Simulation summary

Compound; Space group; System; Method; Remark; Result
m-HfO2; -; O-site C (C_O), at the O site with 4 Hf neighbors (average distance 2.20 Å), spin moment 0 μB in the 0 charge state and 1 μB in the -1 charge state; HISS; "one charge is never the lowest (negative U); a lower electronic state was found; such values missed their lab check"; vertical defect-to-conduction-band transition energy, initial charge -1 5.23 eV
monoclinic ZrO2; P21/c; Mo on Zr's site, net spin 2 μB at charge 0 and 3 μB at charge -1; hybrid DFT (HSE06); such energies were too low in their lab check; vertical defect-to-conduction-band transition energy, initial charge -1 2.67 eV
4H-SiC; -; B interstitial (B_i), total magnetic moment 0 μB for q = +3 and 1 μB for q = +2, metastable configuration at q = +2; hybrid DFT (HSE06); such energies were too low in their lab check; "vertical defect-to-conduction-band transition energy, initial charge +2 2.62 eV; vertical transition energy for radiative hole capture, initial charge state +2 0.52 eV"
InGaZnO4; P2/m; vacancy of In next to a vacancy of O, with its cations ordered, on the In site with 6 O neighbours at a mean 2.19 Å and the O site with 3 In + 1 Zn neighbours at a mean 2.12 Å, net spin 1 μB at charge +2 and 2 μB at charge +1, in a metastable form at charge +1; hybrid DFT (HSE06); "one charge is never the lowest (negative U); such energies were too low in their lab check"; "vertical defect-to-conduction-band transition energy, initial charge +1 1.03 eV; vertical transition energy for radiative hole capture, initial charge state +1 1.99 eV"
monoclinic Ga2O3; -; Ga-site Cr (Cr_Ga), at the Ga site with 4 O neighbors (average distance 1.84 Å), spin moment 0 μB in the +3 charge state and 1 μB in the +2 charge state; DFT (r2SCAN); "a lower electronic state was found; one charge would lose its carrier to a band; the host also self-traps holes; such energies were too low in their lab check"; vertical photoionization energy for hole emission from charge state +3 0.97 eV
ordered Hf0.5Zr0.5O2; No. 7; Hf-site Pt (Pt_Hf), total magnetic moment 0 μB for q = -2 and 1 μB for q = -3, metastable configuration at q = -3; hybrid DFT (HSE06); "one charge is never the lowest (negative U); such energies were too low in their lab check"; vertical defect-to-conduction-band transition energy, initial charge -3 2.30 eV
β-Si3N4; No. 176; Ag interstitial (Ag_i), spin magnetic moments of 1 and 0 μB in charge states -2 and -3, respectively; HISS; "one charge is never the lowest (negative U); such values missed their lab check"; "vertical defect-to-conduction-band transition energy, initial charge -3 1.55 eV; vertical transition energy for radiative hole capture, initial charge state -3 5.07 eV"
low quartz (SiO2); -; S–vacancy defect pair (S_O–V_O), spin magnetic moments of 0 and 1 μB in charge states 0 and -1, respectively; DD-r2SCAN; "the same atoms are lower as another defect; such values missed their lab check"; "vertical defect-to-conduction-band transition energy, initial charge -1 3.04 eV; vertical transition energy for radiative hole capture, initial charge state -1 7.54 eV"
Si; -; Fe–H defect pair (Fe_i–H_i), total magnetic moment 2 μB for q = +1 and 3 μB for q = 0, metastable configuration at q = 0; hybrid DFT (HSE06); such energies were too low in their lab check; "vertical defect-to-conduction-band transition energy, initial charge 0 0.95 eV; vertical transition energy for radiative hole capture, initial charge state 0 0.19 eV"
wurtzite GaN; P63mc; As on Ga's site, net spin 0 μB at charge +2 and 1 μB at charge +1; hybrid DFT (HSE06); "one charge is never the lowest (negative U); such energies were too low in their lab check"; "vertical defect-to-conduction-band transition energy, initial charge +1 1.65 eV; vertical transition energy for radiative hole capture, initial charge state +1 1.56 eV"
alpha-Al2O3; No. 167; Rh interstitial (Rh_i), spin magnetic moments of 0 and 1 μB in charge states -1 and -2, respectively; HISS; "the same atoms are lower as another defect; such values missed their lab check"; "vertical defect-to-conduction-band transition energy, initial charge -2 2.81 eV; vertical transition energy for radiative hole capture, initial charge state -2 6.64 eV"